Calculations on an excess argon atom in a-WN (mean over cells, at the most stable site) with r2SCAN (remark: a most stable site has a host atom moved to another place, and a lower one may have been missed; a learned potential made the glass) yield a shortest Ar–host distance of 2.54 angstrom and a number of nearest neighbours of Ar of 7.7.